First-principles data

According to the Bethe-Salpeter equation for an X-ray absorption spectrum (on r²SCAN's bands), GaSO3Cl2F [P-1] (element: F) has a BSE-calculated cross-section σ at the first peak of the fluorine K-edge NEXAFS spectrum of 3.38 Mb.

According to r2SCAN, Li5Ti8O16 [R-3m] has a ΔH_f of -3.01 eV atom⁻¹.

At the r2SCAN level, GaAl4Sb5 [I-4] shows a calculated energy gap of 1.40 eV. When Al0.8Ga0.2Sb (alloy, F-43m) is measured, the band gap is 1.49 eV (300 K, cast ingot, p-type 8.6e17 to 2.8e18 cm-3, optical).

According to r2SCAN, AgCd2InSb4 [Pc] has a cell volume per atom of 29.0 A^3/atom.

According to r2SCAN, the (10-10) surface of Co3Ru [P-6m2] has a surface energy σ of 2.26 J/m^2.

According to PBE0, Cd3Zn17O20 [Pmm2] has a calculated energy gap of 2.55 eV.

At the r2SCAN level, YMgGe [I4/mmm] shows a cell volume per atom of 22.2 A^3/atom.

At the r2SCAN level, Sc3Mg7N2 [R-3m] shows a B_0 of 63 GPa.

According to r²SCAN+rVV10, CsInGe2Br6 [R3] has a ρ_calc of 4.23 g/cc, a decomposition energy (negative if stable) of 100 meV per atom and an energy of cohesion of 2.95 eV atom⁻¹.

According to DD-r²SCANH with spin-orbit coupling, Pb2Se5 [C2] has a calculated energy gap of 1.15 eV.

At the r2SCAN level, Sr2AgSc2Ge2VO12 [I41/acd] shows a ΔH_f of -2.72 eV atom⁻¹.

At the QSGW with the vertex level, chalcopyrite BeSiP2 shows a bandgap E_g (QSGW + vertex) of 2.17 eV and an E_g^dir (QSGW + vertex) of 2.17 eV.

At the r²SCAN+rVV10 level, CuBe2AlTe4 [I-4] shows a ρ_calc of 5.20 g/cc, a decomposition energy (negative if stable) of 10 meV per atom and an energy of cohesion of 3.61 eV atom⁻¹.

According to r2SCAN, the (221) face of KSrNi2H6 [Fm-3m] (remark: perhaps lowered by a distortion) has a surface energy σ of 0.65 J/m^2.

According to PBEsol, the (0001) face of Ca5Sm2Rh [R-3m] has a surface energy σ of 0.49 J/m^2.

According to HSE06, InBr3 [R-3m] has a calculated smallest direct band-gap energy E_g,dir of 3.98 eV.

According to a photodiode's simulation (drift-diffusion, with HSE06's gap and AMSET on r²SCAN's bands), MgSnN2 [P21/c] (wavelength: 470, thickness: 500, diameter: 20, bias: 1.2, gap: HSE06, bands: semilocal) has a bandwidth (BW) as a photodiode of 38.75 GHz, a quantum efficiency under 470 nm illumination of 94 %, an efficiency-bandwidth product of 36.24 GHz and a photodiode saturation current density of 8110.4 A/cm².

According to HSE06, Rb2Al4SnTe8 [C2] has a calculated energy gap of 2.20 eV.

According to HSE06, Ti6Ga2O [Fm-3m] has a calculated smallest direct band-gap energy E_g,dir of 0.37 eV and a calculated E_g (with SOC) of 0.31 eV.

At the r²SCAN+rVV10 level, CuAlTe2 [Pmc21] shows a ρ_calc of 5.31 g/cc, a decomposition energy (negative if stable) of 11 meV per atom and an energy of cohesion of 3.59 eV atom⁻¹. Experiment gives CuAlTe2 (chalcopyrite, I-42d) a density of 5.5 g/cm³.

According to r2SCAN, ScAl7As [P4/nmm] (spin-orbit: if heavy) has a r2SCAN electron-phonon resistivity at 300 K in the lowest-resistivity direction, including any SOC correction of 5.46 μΩ cm, a ρ_max/ρ_min over directions (r2SCAN, SOC-corrected where applicable) of 4.85, a ρ_ph(77 K) from Ziman's formula (r2SCAN, with any SOC correction) of 0.83 μΩ cm, a (1/ρ)(dρ/dT) of the phonon-limited resistivity at 300 K in r2SCAN with any SOC correction of 0.390 % per K, a Drude relaxation time at 300 K (r2SCAN, with any spin-orbit correction) of 12.5 fs and a Drude plasma energy at the r2SCAN level, with any correction for the spin-orbit interaction of 7.27 eV.

According to r2SCAN, Cs5SnP3 [C2/m] has a r2SCAN-BTE κ_l ∥ a at 300 K of 0.34 W/m·K, a lattice thermal conductivity along the b axis at 300 K (BTE, r2SCAN) of 0.34 W/m·K, a κ_L along c at 300 K (r2SCAN-BTE) of 0.31 W/m·K, a phonon mean free path at which the normalized cumulative κ_L reaches 0.5 (BTE with r2SCAN, T = 300 K) of 10.6 nm, an average lattice thermal conductivity κ_L at 300 K without isotope scattering (Boltzmann transport equation, r2SCAN) of 0.34 W/m·K and a fractional four-phonon contribution to the inverse lifetime of heat-carrying phonons at 300 K from Boltzmann transport theory at the r2SCAN level of 14.0 %.

According to HSE06, TlYS2 [R-3m] has a calculated smallest direct band-gap energy E_g,dir of 3.26 eV and a calculated E_g (with SOC) of 1.92 eV.

At the r2SCAN level, kesterite Cu2ZnGeS4 shows a largest eigenvalue of κ_lat (r2SCAN, phonon BTE, T = 300 K) of 8.29 W/m·K.